| formula | space group | system | theory | remark | result |
|---|---|---|---|---|---|
| CuEr2KSe4 | Cmcm | - | DFT (r2SCAN) | 4f moments left out | magnetic moment 0.0 μB/atom |
| Mg2La3 | I4/mmm | (110)-oriented surface | r2SCAN+rVV10 | - | work function Φ 3.3 eV |
| CdZn4Se5 | I-4m2 | - | G₀W₀@r2SCAN (with r2SCAN's spin-orbit coupling added) | - | calculated lowest direct energy gap at the G0W0 level including spin–orbit interaction 2.31 eV; calculated energy of the minimum direct gap above E_g in G₀W₀ with SO coupling 0.00 eV |
| WMn3O6 | R-3 | - | r2SCAN+rVV10 | - | magnetic moment 0.0 μB/atom |